First-principles data

α-cristobalite SiO2(101) with 4.9 single silanols per nm², reaction O-AlMe(OH)* + H2O → O-Al(OH)2* + CH4 (co-reactant's ligand exchange; following O-H* + AlMe3 → O-AlMe2* + CH4 and then O-AlMe2* + H2O → O-AlMe(OH)* + CH4; the grafted Al is bonded to one O and one OH of the surface), 1.63 nm² cell; RPBE//r²SCAN+rVV10 (remark: r2SCAN+rVV10 missed its lab check on barriers); barrier height ΔE‡ referenced to the adsorbed reactant state: 1.35 eV; transition-state energy relative to the separated reactants: 0.61 eV; reverse energy barrier from the product state before desorption: 1.77 eV
fluorine-terminated germanium (111) with one Ge-F bond per top-layer atom, etch step (*Ge)2GeF2 + H(g) → (*Ge)GeHF2 + *Ge• (H• breaking the Ge-Ge back bond; once the site has reacted with 1 F2), simulation box with 1.25 nm² in-plane area; r²SCAN+rVV10 (remark: this method missed its lab check on barriers; an adsorbed atom starts beneath the surface; for an etchant aimed at that atom, though a free one may go elsewhere; no saddle was found; semilocal DFT tends to lower or remove radicals' barriers); Ea from the start of the path: 0.00 eV
β-Si3N4(0001) with 6.0 NH2 and 6.0 NH per nm², etch step (*N)2(*NH)Sn(NH2) + HF(g) + H2O(g) → (*N)2(*NH)SnF + H2O(g) + NH3(g) (HF replacing NH2, with H2O as the proton's relay; Sn in place of the reacting Si atom), 1.50 nm² cell; HSE06-D3(BJ)//r²SCAN+rVV10 (remark: r2SCAN+rVV10 missed its lab check on barriers; a proton is already shared or passed in the adsorbed state); ΔE‡ relative to the adsorbed reactants: 0.42 eV
chlorine-terminated silicon (111) with one Si-Cl bond per top-layer atom, etch step (*Si)3SiCl + H2O(g) → (*Si)2SiCl(OH) + *SiH (H2O breaking the Si-Si back bond), simulation box with 1.15 nm² in-plane area; RPBE//r²SCAN+rVV10 (remark: r2SCAN+rVV10 missed its lab check on barriers); ΔE‡ relative to the adsorbed reactants: 2.80 eV; transition-state energy relative to the separated reactants: 2.86 eV; reverse barrier: 1.63 eV; overall forward barrier (maximum energy rise between any two states in reaction order): 2.86 eV